Computed values

a single Cu adatom on monolayer h-BN under 1.5% of biaxial tension by r2SCAN+rVV10 -> distance to the nearest N atom (at its lowest site) 2.09 Å, height above the clean surface's outermost atom (at its lowest site) 2.13 Å, Bader charge (at its lowest site) 0.01 e, magnitude of its Hirshfeld spin moment (at its lowest site) 0.82 μB
one Sn adatom on TiN(111) fully covered with NH at the bulk-continuation N sites by r2SCAN+rVV10 (remark: an idealized termination) -> distance to the nearest N atom (at the easiest hop's saddle) 2.11 Å, height above the clean surface's outermost atom (at the easiest hop's saddle) 0.66 Å, Bader charge (at the easiest hop's saddle) 1.01 e, magnitude of its Hirshfeld spin moment (at the easiest hop's saddle) 0.00 μB
Sb/β-Mo2N(001) (single adatom, clean surface) by rev-vdW-DF2 -> distance to the nearest N atom (at the easiest hop's saddle) 2.53 Å, height above the clean surface's outermost atom (at the easiest hop's saddle) 1.99 Å, Bader charge (at the easiest hop's saddle) -0.11 e, magnitude of its Hirshfeld spin moment (at the easiest hop's saddle) 0.00 μB
individual V atom on an uncovered AlN(10-10) substrate by r2SCAN+rVV10 -> distance to the nearest N atom (at the easiest hop's saddle) 2.01 Å, height above the clean surface's outermost atom (at the easiest hop's saddle) 1.82 Å, Bader charge (at the easiest hop's saddle) 0.50 e, magnitude of its Hirshfeld spin moment (at the easiest hop's saddle) 3.04 μB